Formula; Symmetry; Theory; Result
tetragonal Ba2PdGa3Sn4; #115; DFT (r2SCAN); "lightness (L*) 79; redness (a*) 1; color parameter b* -2; metric chroma C*ab 2"
hexagonal PdTa3S6; #193; DFT (r2SCAN); computed electronic band gap Eg with SOC included 0.00 eV
Zr2Ti2C3; C2/m; DFT (r2SCAN); "⟨q_Bader⟩(Zr) 1.71 e; ⟨q_Bader⟩(Ti) 1.45 e; ⟨q_Bader⟩(C) -2.11 e"
Ti2Nb4Ge5; Ibam; DFT (r2SCAN); "unscreened free-carrier plasma energy ħω_p 2.57 eV; lowest unscreened intraband plasma energy over electric-field directions 2.02 eV; lowest bulk plasmon energy 19.41 eV; solar absorptance of an opaque sample 46 %; visible transmittance T_vis at a film thickness of 10 nm 23 %; spectral width of the hyperbolic regime 0.00 eV"